Relaxed structures from a DFT study of P on As's site at the As core of the 30° Shockley partial in GaAs (F-43m)

They can include metastable forms and reference structures, such as a clean host or a free molecule. Learned potentials proposed many of the starting structures, and made any amorphous part.

The defect in the dipole's cell (As287Ga288P, charge -2), relaxed in r2SCAN:
576
Lattice="21.4436 -19.6645 0.9696 20.3312 19.6645 -0.8532 0 0 16.0337" pbc="T T T"
As 12.495 9.401 -0.368
Ga 28.729 10.258 -0.277
As 17.188 6.124 -0.191
As 24.154 6.129 -0.154
Ga 19.508 6.938 -0.155
Ga 26.459 6.951 -0.204
As 19.491 9.394 -0.166
As 26.434 9.403 -0.205
Ga 14.828 10.211 -0.239
Ga 21.809 10.214 -0.157
As 14.858 12.673 -0.209
Ga 24.215 3.675 -0.102
As 21.821 12.669 -0.119
Ga 17.19 13.486 -0.133
Ga 24.136 13.497 -0.142
As 24.177 15.949 -0.067
As 17.256 15.942 -0.047
Ga 19.59 16.775 -0.019
As 12.826 -0.429 0.102
Ga 15.104 0.383 0.078
Ga 26.861 -2.857 0.231
Ga 12.929 -2.872 0.29
As 31.645 -3.585 0.39
Ga 10.71 -6.163 0.523
Ga 31.625 -6.068 0.489
As 10.666 -3.742 0.541
As 8.399 -6.974 0.612
Ga 6.157 -2.866 0.73
Ga 34.002 -2.807 0.859
As 6.296 -0.408 0.86
Ga 4.028 0.415 0.978
As 41.222 -0.425 1.096
Ga 38.936 0.411 1.158
As 4.237 2.875 1.204
As 34.162 -0.365 1.279
Ga 6.598 3.673 1.266
As 6.643 6.139 1.362
Ga 34.49 3.75 1.505
As 34.528 6.191 1.535
Ga 8.988 6.923 1.538
As 11.362 2.751 1.649
Ga 11.329 10.251 1.608
As 32.19 2.998 1.674
As 13.669 6.092 1.711
Ga 29.909 7.007 1.673
As 29.894 9.443 1.697
Ga 13.688 3.615 1.781
Ga 27.678 3.684 1.847
As 27.623 6.139 1.79
Ga 15.995 6.923 1.796
As 15.994 9.387 1.778
As 22.967 9.395 1.843
Ga 18.32 10.206 1.834
Ga 25.278 10.219 1.809
As 25.28 12.669 1.846
As 18.428 2.852 1.898
As 25.381 2.858 1.906
Ga 20.736 3.669 1.912
As 20.679 6.124 1.856
Ga 22.991 6.942 1.85
As 18.342 12.664 1.873
Ga 20.664 13.488 1.893
As 23.219 -0.42 2.04
As 30.043 -0.407 1.95
Ga 11.449 0.281 2.04
Ga 18.573 0.401 2.048
Ga 25.518 0.404 2.003
As 20.718 15.943 1.977
Ga 23.041 16.779 1.959
As 16.288 -0.423 2.089
As 18.733 -16.79 2.208
Ga 21.048 -15.962 2.174
As 21.111 -13.505 2.249
As 21.043 -3.686 2.183
Ga 16.391 -2.873 2.208
Ga 23.353 -2.871 2.185
Ga 16.501 -12.667 2.311
Ga 23.434 -12.688 2.258
As 16.505 -10.219 2.333
As 23.454 -10.23 2.285
Ga 18.813 -9.405 2.289
Ga 25.779 -9.417 2.327
As 18.791 -6.954 2.27
As 25.77 -6.958 2.301
Ga 14.156 -6.143 2.348
Ga 21.101 -6.139 2.253
As 14.1 -3.698 2.291
As 28.053 -3.678 2.279
Ga 30.374 -2.82 2.316
Ga 28.095 -6.135 2.371
Ga 32.17 0.657 2.374
As 30.451 -10.26 2.473
Ga 11.88 -9.428 2.46
As 11.866 -6.994 2.493
As 32.795 -6.935 2.529
Ga 7.255 -6.159 2.636
Ga 9.551 -2.82 2.581
As 7.273 -3.722 2.703
Ga 35.137 -6.151 2.753
As 35.192 -3.693 2.841
Ga 37.55 -2.891 2.936
Ga 7.56 0.348 2.868
As 2.847 -0.42 2.959
Ga 0.564 0.416 3.021
As 37.789 -0.437 3.145
P 9.633 -0.582 3.22
Ga 35.508 0.366 3.244
As 7.766 2.813 3.268
As 35.617 2.856 3.459
Ga 10.135 3.567 3.575
As 10.157 6.062 3.576
Ga 33.381 6.995 3.56
As 12.493 9.397 3.64
Ga 31.083 3.852 3.689
As 31.051 6.265 3.68
Ga 12.483 6.916 3.685
Ga 28.738 10.229 3.725
As 14.921 2.823 3.825
As 28.841 2.864 3.839
As 17.184 6.117 3.815
Ga 26.463 6.951 3.8
As 19.488 9.39 3.841
As 26.433 9.399 3.801
Ga 14.823 10.213 3.769
As 14.848 12.679 3.801
As 21.914 2.852 3.926
Ga 17.233 3.66 3.879
Ga 24.215 3.671 3.904
As 24.158 6.125 3.852
Ga 19.504 6.934 3.852
Ga 21.806 10.21 3.85
As 21.817 12.665 3.887
Ga 17.181 13.486 3.879
Ga 24.132 13.492 3.863
As 24.173 15.945 3.942
Ga 22.057 0.4 4.034
Ga 28.913 0.383 3.975
As 17.236 15.943 3.973
Ga 19.567 16.775 3.994
As 12.808 -0.449 4.104
As 19.767 -0.419 4.051
As 26.628 -0.421 4.051
Ga 15.092 0.369 4.079
As 22.188 -16.785 4.172
Ga 17.58 -15.965 4.23
Ga 24.522 -15.96 4.18
As 17.577 -3.693 4.208
As 24.532 -3.692 4.213
Ga 19.874 -2.871 4.177
Ga 26.848 -2.865 4.247
As 17.642 -13.506 4.298
As 24.589 -13.501 4.264
Ga 19.954 -12.686 4.262
Ga 26.925 -12.692 4.325
As 19.969 -10.229 4.289
As 26.953 -10.226 4.346
Ga 15.351 -9.409 4.35
Ga 22.285 -9.413 4.286
As 15.33 -6.964 4.336
As 22.268 -6.958 4.266
Ga 17.631 -6.141 4.277
Ga 24.588 -6.146 4.289
Ga 12.946 -2.885 4.31
As 13.051 -10.238 4.436
As 29.299 -6.934 4.402
As 31.66 -3.583 4.395
Ga 29.288 -9.41 4.451
Ga 10.713 -6.196 4.521
Ga 31.63 -6.068 4.495
As 10.68 -3.77 4.533
As 8.4 -6.997 4.614
Ga 6.155 -2.878 4.734
Ga 34.041 -2.845 4.851
As 6.29 -0.415 4.853
Ga 32.254 0.652 4.857
Ga 4.017 0.417 4.974
As 41.159 -0.423 5.122
Ga 38.872 0.412 5.198
As 4.233 2.876 5.21
As 34.376 -0.43 5.274
Ga 6.594 3.669 5.258
As 6.642 6.135 5.366
Ga 34.511 3.753 5.484
As 34.536 6.192 5.544
Ga 8.986 6.919 5.542
As 32.227 2.977 5.637
Ga 11.327 10.249 5.615
As 11.373 2.758 5.666
As 13.672 6.095 5.718
Ga 29.904 7.007 5.713
As 29.894 9.44 5.72
Ga 13.704 3.622 5.787
Ga 27.669 3.685 5.826
As 27.617 6.14 5.799
Ga 15.999 6.924 5.803
As 15.995 9.386 5.783
As 22.961 9.387 5.85
Ga 18.321 10.202 5.841
Ga 25.272 10.202 5.816
As 30.242 -0.349 5.945
As 18.435 2.851 5.902
As 25.374 2.856 5.915
Ga 20.742 3.668 5.918
As 20.68 6.121 5.862
Ga 22.991 6.936 5.855
As 25.264 12.649 5.853
As 18.341 12.659 5.878
Ga 20.662 13.484 5.899
Ga 18.607 0.401 6.041
Ga 25.483 0.403 6.041
As 20.71 15.939 5.979
Ga 23.027 16.778 5.959
As 16.332 -0.43 6.063
As 23.196 -0.423 6.067
Ga 11.622 0.323 6.122
As 18.716 -16.788 6.221
Ga 21.035 -15.959 6.186
As 21.042 -3.689 6.197
Ga 16.419 -2.881 6.211
Ga 23.351 -2.873 6.198
As 21.104 -13.502 6.26
Ga 16.507 -12.667 6.318
Ga 23.427 -12.681 6.267
As 16.507 -10.219 6.346
As 23.453 -10.223 6.295
Ga 18.815 -9.406 6.3
Ga 25.78 -9.409 6.338
As 18.792 -6.955 6.284
As 25.777 -6.948 6.31
Ga 21.101 -6.141 6.265
As 14.136 -3.724 6.285
As 28.075 -3.658 6.284
Ga 30.401 -2.783 6.314
Ga 14.174 -6.168 6.352
Ga 28.105 -6.121 6.378
As 30.45 -10.263 6.481
Ga 11.891 -9.466 6.46
As 11.891 -7.041 6.471
As 32.79 -6.936 6.54
Ga 7.238 -6.204 6.636
Ga 9.552 -3.033 6.596
As 7.235 -3.768 6.712
Ga 35.13 -6.151 6.772
As 35.175 -3.69 6.876
As 2.825 -0.42 6.945
Ga 7.337 0.406 6.923
Ga 37.527 -2.879 6.956
Ga 0.554 0.419 7.009
As 9.52 -0.632 7.178
As 37.704 -0.418 7.198
Ga 35.411 0.445 7.333
As 7.756 2.833 7.28
As 35.598 2.904 7.483
Ga 10.153 3.574 7.596
As 10.154 6.065 7.584
Ga 33.379 6.984 7.576
As 12.493 9.399 7.646
Ga 31.085 3.731 7.676
As 31.071 6.181 7.681
Ga 12.485 6.919 7.691
Ga 28.729 10.231 7.734
As 14.942 2.839 7.83
As 28.812 2.886 7.839
As 17.192 6.125 7.823
Ga 26.458 6.941 7.812
As 19.489 9.392 7.85
As 26.43 9.391 7.81
Ga 14.827 10.208 7.776
As 14.854 12.671 7.807
Ga 28.998 0.442 7.91
As 21.913 2.851 7.937
Ga 17.252 3.67 7.884
Ga 24.216 3.672 7.914
As 24.152 6.124 7.862
Ga 19.511 6.937 7.859
Ga 21.806 10.208 7.859
As 21.81 12.662 7.896
Ga 17.186 13.483 7.884
Ga 24.123 13.482 7.87
As 24.145 15.934 7.944
As 26.698 -0.408 8.03
As 17.247 15.939 7.971
Ga 19.577 16.774 8.001
As 12.952 -0.464 8.081
As 19.745 -0.419 8.077
Ga 15.2 0.395 8.051
Ga 22.036 0.399 8.058
As 22.185 -16.784 8.176
Ga 17.578 -15.958 8.247
Ga 24.518 -15.955 8.185
As 17.575 -3.693 8.227
As 24.541 -3.684 8.222
Ga 19.873 -2.871 8.192
Ga 26.86 -2.857 8.249
As 17.639 -13.501 8.311
As 24.586 -13.498 8.27
Ga 19.952 -12.683 8.274
Ga 26.924 -12.698 8.332
As 19.97 -10.226 8.301
Ga 22.287 -9.41 8.297
As 22.273 -6.954 8.277
Ga 17.628 -6.144 8.291
Ga 24.593 -6.139 8.298
Ga 12.992 -2.918 8.292
As 26.952 -10.23 8.354
Ga 15.345 -9.417 8.364
As 15.326 -6.97 8.355
As 29.295 -6.935 8.411
As 31.644 -3.584 8.407
As 13.041 -10.24 8.462
Ga 29.286 -9.412 8.457
Ga 10.741 -6.301 8.499
Ga 31.625 -6.068 8.505
As 10.761 -3.897 8.495
As 8.399 -7.003 8.618
Ga 6.117 -2.901 8.737
Ga 34.001 -2.807 8.876
As 6.146 -0.428 8.876
Ga 3.907 0.435 8.988
As 41.197 -0.426 9.126
Ga 38.918 0.411 9.182
As 4.222 2.882 9.219
As 34.165 -0.364 9.298
Ga 6.594 3.671 9.28
As 6.639 6.136 9.379
Ga 34.49 3.75 9.53
As 34.528 6.191 9.566
Ga 8.986 6.922 9.553
Ga 11.329 10.25 9.624
As 9.577 -0.627 9.739
As 11.425 2.8 9.67
As 32.19 2.998 9.694
As 13.687 6.123 9.724
Ga 29.909 7.003 9.692
As 29.895 9.44 9.717
Ga 13.739 3.661 9.794
As 27.622 6.138 9.808
Ga 16.013 6.939 9.812
As 16.001 9.398 9.795
Ga 25.275 10.209 9.823
As 18.432 2.854 9.915
As 25.381 2.858 9.924
Ga 20.741 3.67 9.928
Ga 27.678 3.683 9.866
As 20.68 6.123 9.873
Ga 22.991 6.939 9.867
As 22.965 9.391 9.859
Ga 18.326 10.211 9.852
As 18.342 12.667 9.89
As 25.271 12.658 9.856
Ga 20.664 13.487 9.911
As 30.044 -0.406 9.969
Ga 11.771 0.375 10.023
Ga 25.518 0.405 10.025
As 20.712 15.942 9.994
Ga 23.031 16.775 9.977
As 16.293 -0.421 10.106
As 23.219 -0.419 10.066
Ga 18.581 0.403 10.07
As 18.725 -16.789 10.227
Ga 21.039 -15.958 10.195
As 21.046 -3.686 10.208
Ga 16.412 -2.873 10.226
Ga 23.355 -2.87 10.207
As 21.106 -13.502 10.269
Ga 16.501 -12.669 10.334
Ga 23.428 -12.684 10.278
As 23.451 -10.227 10.304
Ga 18.814 -9.406 10.311
Ga 25.777 -9.414 10.345
As 18.793 -6.955 10.296
As 25.769 -6.956 10.319
Ga 21.103 -6.139 10.274
As 14.125 -3.71 10.311
As 28.053 -3.677 10.296
Ga 30.373 -2.82 10.333
As 16.505 -10.22 10.36
Ga 14.163 -6.158 10.366
Ga 28.095 -6.134 10.388
Ga 9.572 -3.002 10.425
Ga 32.172 0.657 10.393
As 30.45 -10.261 10.487
Ga 11.883 -9.439 10.49
As 11.872 -7.005 10.521
As 32.794 -6.936 10.546
Ga 7.246 -6.19 10.639
As 7.26 -3.751 10.691
Ga 35.136 -6.152 10.77
Ga 7.503 0.395 10.765
As 35.191 -3.693 10.859
Ga 37.548 -2.892 10.957
As 2.818 -0.425 10.991
Ga 0.542 0.418 11.05
As 37.788 -0.439 11.173
Ga 35.507 0.364 11.268
As 7.805 2.819 11.273
As 35.617 2.853 11.481
Ga 10.184 3.586 11.608
As 10.163 6.075 11.588
Ga 33.377 7.008 11.589
Ga 31.084 3.855 11.708
As 31.05 6.27 11.701
Ga 12.492 6.927 11.703
As 12.496 9.405 11.656
Ga 28.74 10.241 11.742
As 14.929 2.852 11.845
As 17.191 6.125 11.834
Ga 26.464 6.957 11.818
As 26.436 9.407 11.818
Ga 14.828 10.218 11.787
As 14.851 12.683 11.819
As 21.913 2.854 11.946
As 28.841 2.866 11.858
Ga 17.247 3.669 11.899
Ga 24.215 3.673 11.922
As 24.159 6.128 11.87
Ga 19.51 6.938 11.87
As 19.493 9.394 11.858
Ga 21.81 10.214 11.868
As 21.824 12.669 11.903
Ga 17.184 13.488 11.898
Ga 24.14 13.494 11.88
As 24.188 15.948 11.947
Ga 28.915 0.385 11.993
As 17.241 15.944 11.992
Ga 19.574 16.775 12.017
As 12.783 -0.436 12.12
As 19.752 -0.416 12.082
As 26.631 -0.42 12.07
Ga 15.079 0.403 12.075
Ga 22.048 0.402 12.058
As 22.184 -16.784 12.188
Ga 24.519 -15.958 12.202
As 17.571 -3.687 12.238
As 24.534 -3.691 12.234
Ga 19.871 -2.868 12.2
Ga 17.579 -15.965 12.252
As 17.643 -13.507 12.319
As 24.587 -13.5 12.282
Ga 19.954 -12.686 12.283
Ga 26.924 -12.691 12.343
As 19.97 -10.229 12.31
Ga 22.286 -9.412 12.306
As 22.27 -6.958 12.287
Ga 17.627 -6.137 12.299
Ga 24.589 -6.145 12.309
Ga 12.938 -2.885 12.297
Ga 26.85 -2.865 12.266
As 26.953 -10.226 12.361
Ga 15.348 -9.402 12.374
As 15.323 -6.956 12.366
As 29.3 -6.934 12.418
As 31.66 -3.584 12.413
As 13.044 -10.219 12.477
Ga 29.288 -9.41 12.467
Ga 10.687 -6.127 12.509
Ga 31.631 -6.068 12.512
As 10.644 -3.669 12.511
As 8.395 -6.981 12.629
Ga 6.177 -2.888 12.744
As 6.386 -0.429 12.819
Ga 34.04 -2.847 12.87
Ga 4.085 0.41 12.947
Ga 32.254 0.653 12.877
As 41.168 -0.425 13.158
Ga 38.878 0.411 13.227
As 4.252 2.87 13.216
As 34.374 -0.433 13.295
Ga 6.61 3.664 13.28
As 6.65 6.133 13.374
Ga 34.511 3.755 13.503
As 34.537 6.194 13.564
Ga 8.992 6.924 13.562
Ga 11.33 10.251 13.634
As 11.394 2.798 13.687
As 32.227 2.978 13.656
As 13.681 6.116 13.738
Ga 29.905 7.023 13.731
As 29.89 9.459 13.741
Ga 13.714 3.649 13.813
Ga 27.67 3.692 13.844
As 27.619 6.148 13.817
Ga 16.007 6.936 13.822
As 16.001 9.396 13.802
Ga 25.277 10.216 13.835
As 18.428 2.855 13.926
As 25.375 2.86 13.933
Ga 20.738 3.669 13.939
As 20.68 6.123 13.881
Ga 22.992 6.941 13.874
As 22.967 9.394 13.868
Ga 18.328 10.21 13.859
As 18.351 12.666 13.895
As 25.276 12.665 13.872
Ga 20.674 13.491 13.917
As 30.243 -0.35 13.962
As 20.734 15.946 13.996
Ga 23.059 16.784 13.978
As 16.261 -0.415 14.096
As 23.195 -0.422 14.084
Ga 11.547 0.355 14.09
Ga 18.559 0.402 14.062
Ga 25.483 0.405 14.058
As 18.72 -16.789 14.24
Ga 21.04 -15.961 14.207
As 21.04 -3.687 14.217
Ga 16.386 -2.866 14.227
Ga 23.349 -2.872 14.216
As 21.107 -13.504 14.279
Ga 16.507 -12.663 14.337
Ga 23.43 -12.683 14.289
As 23.455 -10.225 14.313
Ga 18.815 -9.404 14.318
As 18.79 -6.953 14.303
As 25.779 -6.949 14.327
Ga 21.1 -6.139 14.283
As 14.093 -3.69 14.312
As 28.077 -3.659 14.301
Ga 30.402 -2.783 14.332
As 16.506 -10.216 14.366
Ga 25.782 -9.41 14.355
Ga 14.149 -6.136 14.369
Ga 28.107 -6.122 14.395
As 30.452 -10.26 14.496
Ga 11.869 -9.393 14.483
As 11.844 -6.946 14.502
As 32.792 -6.934 14.557
Ga 9.541 -2.853 14.598
Ga 7.249 -6.169 14.659
As 7.264 -3.735 14.729
Ga 35.132 -6.15 14.79
As 35.178 -3.69 14.894
Ga 7.494 0.394 14.89
Ga 37.53 -2.88 14.975
As 2.91 -0.416 14.955
Ga 0.616 0.413 15.024
As 9.642 -0.539 15.214
As 37.705 -0.42 15.22
As 7.76 2.841 15.297
Ga 35.412 0.444 15.351
As 35.601 2.902 15.498
Ga 10.141 3.581 15.618
As 10.155 6.073 15.601
Ga 33.373 7 15.584
Ga 31.084 3.735 15.692
As 31.07 6.186 15.696
Ga 12.483 6.922 15.715
Ga 28.999 0.444 15.926
As 14.926 2.835 15.855
As 28.813 2.888 15.854
Ga 17.235 3.668 15.908
As 26.7 -0.408 16.045
As 21.912 2.853 15.955
As 19.729 -0.417 16.084
Ga 22.025 0.4 16.069
As 22.202 -16.787 16.19
Ga 24.537 -15.967 16.202
As 17.556 -3.686 16.238
As 24.542 -3.685 16.237
Ga 19.858 -2.869 16.205
Ga 17.582 -15.959 16.264
As 17.642 -13.502 16.327
As 24.596 -13.507 16.285
Ga 19.955 -12.684 16.291
Ga 26.933 -12.701 16.346
As 19.973 -10.227 16.316
Ga 22.289 -9.41 16.313
As 22.275 -6.955 16.292
Ga 17.617 -6.136 16.303
Ga 24.594 -6.14 16.314
As 26.955 -10.233 16.369
Ga 15.339 -9.403 16.377
As 15.312 -6.955 16.365
As 29.297 -6.936 16.428
As 13.032 -10.218 16.464
Ga 29.288 -9.413 16.475
